Calculated properties

Formula  Space group  System  Functional  Remark  Emission width at 0 K (hole capture at charge -2) [eV]
monoclinic HfO2  P21/c  interstitial Ni, net spin 1 μB at charge -1 and 0 μB at charge -2  r2SCAN  one charge is never the lowest (negative U); one vibration describes it poorly; the host also self-traps holes; such values missed their lab check  0.44